Compound  Case  Method  Mean bond length from Ru to the ligand's carbonyl O [Å]  Mean bond length from Ru to hydroxide [Å]  Mean bond length from Ru to water [Å]  Number of hydrogen bonds donated to the outer waters  Number of hydrogen bonds accepted from the outer waters
[Ru(C5H7O2)(OH)(H2O)3]+ in water  octahedral, doublet, ligand bound by 2 carbonyl O; ligand, in any protonation state: acetylacetonate  B3LYP-D4/C-PCM with 12 explicit outer waters  2.025  1.990  2.078  6  4